Computed values

At the LAK on r2SCAN geometries level, sulfur-doped P6₃mc GaN with 1.39% substitution on the nitrogen sublattice (6.1×10²⁰ dopant atoms/cm³) (periodic array of neutral dopants, at the undoped r2SCAN lattice, no spin-orbit coupling) (remark: not checked against measurements) shows a Fermi level above the conduction band edge (undoped host with as many electrons in jellium) of 0.931 eV.
At the LAK on r2SCAN geometries level, heavily doped InGaZnO4 (R3m) in which 3.1×10²¹ silicon atoms per cm³ replace 25% of the indium atoms (crystal with Ga and Zn in separate layers, periodic array of neutral dopants, at the undoped r2SCAN lattice, no spin-orbit coupling) (remark: not checked against measurements) shows a Fermi level above the conduction band edge (undoped host with as many electrons in jellium) of 1.961 eV.
According to HSE06 on r2SCAN geometries, GaAs (F-43m) with 6.25% of the Ga atoms replaced by Si (1.4×10²¹ cm⁻³) (periodic array of neutral dopants, at the undoped r2SCAN lattice, no spin-orbit coupling) (remark: not checked against measurements; the sampled k-points may miss some valleys) has a Fermi level above the conduction band edge of 0.846 eV.
According to TASK on r2SCAN geometries, ZnO (hexagonal, P63mc) with 6.25% Lu occupancy on the Zn site (2.6×10²¹ cm⁻³) (periodic array of neutral dopants, at the undoped r2SCAN lattice, no spin-orbit coupling) (remark: not checked against measurements) has a Fermi level above the conduction band edge (undoped host with as many electrons in jellium) of 1.741 eV.
At the TASK on r2SCAN geometries level, GaN (P63mc) with Sn on 2.78% of the Ga sites (1.2×10²¹ cm⁻³) (periodic array of neutral dopants, at the undoped r2SCAN lattice, no spin-orbit coupling) (remark: not checked against measurements) shows a Fermi level above the conduction band edge (undoped host with as many electrons in jellium) of 1.334 eV.
At the TASK on r2SCAN geometries level, Ge-substituted In2O3 (Ia-3, 3.12% of In atoms replaced, dopant density 9.5×10²⁰ cm⁻³) (periodic array of neutral dopants, site beside 6 O, at the undoped r2SCAN lattice, site symmetry -3, no spin-orbit coupling) (remark: not checked against measurements; another form is close in energy, and other methods may prefer it) shows a Fermi level above the conduction band edge of 1.109 eV.
According to r²SCAN, As-doped Si (Fd-3m, 2.3×10²⁰ cm⁻³, 0.463 at.% substitutional As) (periodic array of neutral dopants, at the undoped r2SCAN lattice, no spin-orbit coupling) (remark: not checked against measurements) has a Fermi level above the conduction band edge of 0.120 eV.
According to TASK on r2SCAN geometries, 3C-SiC (F-43m) with P on 3.12% of the Si sites (1.5×10²¹ cm⁻³) (periodic array of neutral dopants, at the undoped r2SCAN lattice, no spin-orbit coupling) (remark: not checked against measurements) has a Fermi level above the conduction band edge of 0.672 eV.
According to TASK on r2SCAN geometries, heavily doped InGaZnO4 (R3m) in which 3.1×10²¹ germanium atoms per cm³ replace 25% of the indium atoms (crystal with Ga and Zn in separate layers, periodic array of neutral dopants, at the undoped r2SCAN lattice, no spin-orbit coupling) (remark: not checked against measurements) has a Fermi level above the conduction band edge of 1.920 eV.
According to r²SCAN, cubic SiC (3C, F-43m) doped with 4.5×10²⁰ cm⁻³ P (0.926% of the C sites) (periodic array of neutral dopants, at the undoped r2SCAN lattice, no spin-orbit coupling) (remark: not checked against measurements) has a Fermi level above the conduction band edge (undoped host with as many electrons in rigid bands) of 0.305 eV and a density of states at the Fermi level (undoped host with as many electrons in rigid bands) of 2.3e+21 per eV per cm³.
At the LAK on r2SCAN geometries level, the R3m phase of InGaZnO4 with zirconium impurities occupying 4% of the gallium lattice sites (4.9×10²⁰ per cm³) (crystal with Ga and Zn in separate layers, periodic array of neutral dopants, at the undoped r2SCAN lattice, no spin-orbit coupling) (remark: not checked against measurements) shows a Fermi level above the conduction band edge of 0.746 eV.
At the TASK on r2SCAN geometries level, Ge (Fd-3m) with Sb on 0.781% of the Ge sites (3.4×10²⁰ cm⁻³) (periodic array of neutral dopants, at the undoped r2SCAN lattice, no spin-orbit coupling, conduction band edge taken at L) (remark: not checked against measurements) shows a Fermi level above the conduction band edge (undoped host with as many electrons in rigid bands) of 0.275 eV and a density of states at the Fermi level (undoped host with as many electrons in rigid bands) of 2e+21 per eV per cm³.
At the r²SCAN level, 3C-SiC (F-43m) with Sb on 0.926% of the Si sites (4.5×10²⁰ cm⁻³) (periodic array of neutral dopants, at the undoped r2SCAN lattice, no spin-orbit coupling) (remark: not checked against measurements) shows a Fermi level above the conduction band edge (undoped host with as many electrons in jellium) of 0.305 eV.
At the r²SCAN level, heavily doped InGaZnO4 (R3m) in which 1.4×10²¹ niobium atoms per cm³ replace 11.1% of the gallium atoms (crystal with Ga and Zn in separate layers, periodic array of neutral dopants, at the undoped r2SCAN lattice, site symmetry m, no spin-orbit coupling) (remark: not checked against measurements; another form is close in energy, and other methods may prefer it) shows a Fermi level above the conduction band edge (undoped host with as many electrons in rigid bands) of 1.338 eV and a density of states at the Fermi level (undoped host with as many electrons in rigid bands) of 2.1e+21 per eV per cm³.
At the HSE06 on r2SCAN geometries level, cubic SiC (3C, F-43m) doped with 7.6×10²⁰ cm⁻³ P (1.56% of the C sites) (periodic array of neutral dopants, at the undoped r2SCAN lattice, no spin-orbit coupling) (remark: not checked against measurements) shows a Fermi level above the conduction band edge of 0.417 eV.
At the r²SCAN level, the R3m phase of InGaZnO4 with tin impurities occupying 4% of the indium lattice sites (4.9×10²⁰ per cm³) (crystal with Ga and Zn in separate layers, periodic array of neutral dopants, at the undoped r2SCAN lattice, no spin-orbit coupling) (remark: not checked against measurements) shows a Fermi level above the conduction band edge of 0.783 eV.
According to TASK on r2SCAN geometries, N-doped 4H-SiC (P6₃mc, 0.781% of C sites substituted, 3.8×10²⁰ cm⁻³) (periodic array of neutral dopants, site beside 4 Si (hexagonal), at the undoped r2SCAN lattice, site symmetry 3m, no spin-orbit coupling) (remark: not checked against measurements; another form is close in energy, and other methods may prefer it) has a Fermi level above the conduction band edge (undoped host with as many electrons in rigid bands) of 0.245 eV and a density of states at the Fermi level (undoped host with as many electrons in rigid bands) of 3e+21 per eV per cm³.
At the r²SCAN level, 4H-SiC (P63mc) with N on 6.25% of the C sites (3.0×10²¹ cm⁻³) (periodic array of neutral dopants, site beside 4 Si (quasi-cubic), at the undoped r2SCAN lattice, site symmetry 3m, no spin-orbit coupling) (remark: not checked against measurements; another form is close in energy, and other methods may prefer it) shows a Fermi level above the conduction band edge (undoped host with as many electrons in jellium) of 0.546 eV.
At the r²SCAN level, In2O3 (Ia-3) with Ti on 3.12% of the In sites (9.5×10²⁰ cm⁻³) (periodic array of neutral dopants, site beside 6 O, at the undoped r2SCAN lattice, site symmetry 2, no spin-orbit coupling) (remark: not checked against measurements; another form is close in energy, and other methods may prefer it) shows a Fermi level above the conduction band edge (undoped host with as many electrons in rigid bands) of 1.207 eV and a density of states at the Fermi level (undoped host with as many electrons in rigid bands) of 1.6e+21 per eV per cm³.
At the HSE06 on r2SCAN geometries level, 3C-SiC:Bi (F-43m, [Bi] = 1.8×10²¹ cm⁻³, 3.7% of Si sites) (periodic array of neutral dopants, at the undoped r2SCAN lattice, no spin-orbit coupling) (remark: not checked against measurements) shows a Fermi level above the conduction band edge (undoped host with as many electrons in rigid bands) of 0.728 eV and a density of states at the Fermi level (undoped host with as many electrons in rigid bands) of 4.2e+21 per eV per cm³.
According to TASK on r2SCAN geometries, cubic SiC (3C, F-43m) doped with 7.6×10²⁰ cm⁻³ Bi (1.56% of the C sites) (periodic array of neutral dopants, at the undoped r2SCAN lattice, no spin-orbit coupling) (remark: not checked against measurements) has a Fermi level above the conduction band edge (undoped host with as many electrons in rigid bands) of 0.450 eV and a density of states at the Fermi level (undoped host with as many electrons in rigid bands) of 2.7e+21 per eV per cm³.
According to TASK on r2SCAN geometries, P-doped Ge (Fd-3m, 8.1×10²⁰ cm⁻³, 1.85 at.% substitutional P) (periodic array of neutral dopants, at the undoped r2SCAN lattice, no spin-orbit coupling, conduction band edge taken at L) (remark: not checked against measurements) has a Fermi level above the conduction band edge (undoped host with as many electrons in rigid bands) of 0.458 eV and a density of states at the Fermi level (undoped host with as many electrons in rigid bands) of 3.9e+21 per eV per cm³.
At the r²SCAN level, heavily As-doped 4H-SiC (P6_3mc) with 2.08% substitution on the C sublattice (1.0×10²¹ cm⁻³) (periodic array of neutral dopants, site beside 4 Si (hexagonal), at the undoped r2SCAN lattice, site symmetry 3m, no spin-orbit coupling) (remark: not checked against measurements; another form is close in energy, and other methods may prefer it) shows a Fermi level above the conduction band edge (undoped host with as many electrons in rigid bands) of 0.331 eV and a density of states at the Fermi level (undoped host with as many electrons in rigid bands) of 6.6e+21 per eV per cm³.
According to HSE06 on r2SCAN geometries, bulk SnO2 (P42/mnm) in which P substitutes for 6.25 mol% of the Sn (dopant density 1.7×10²¹ cm⁻³) (periodic array of neutral dopants, at the undoped r2SCAN lattice, no spin-orbit coupling) (remark: not checked against measurements) has a Fermi level above the conduction band edge (undoped host with as many electrons in jellium) of 1.672 eV.